compound, functional, remark, formation energy [eV/atom], lab value
clinoenstatite-type magnesium metagermanate, PW91, doubtful: it includes the strain energy of another functional's geometry, -2.1, MgGeO3 (phase not stated): formation enthalpy = -1208.3 kJ/mol (298 K)